DFT results

formula	system	theory	remark	⁷¹Ga quadrupolar coupling constant C_Q [MHz]	EFG tensor asymmetry
amorphous In-Ga-O with In:Ga = 1:5	Ga atom (bonded to 5 O; 3.25 Å from the defect) at interstitial H (charge -1; as a hydroxyl; nearest metals Ga at 2.2 Å, Ga at 2.3 Å, In at 2.7 Å, Ga at 3.3 Å and Ga at 3.6 Å)	r2SCAN	such values missed their lab check; a learned potential made the glass; the structure isn't a minimum in HSE06; it may ionize in a larger cell; metals trap two of the electrons, and in HSE06 such forms are almost never as stable as charge +1	15.2	0.54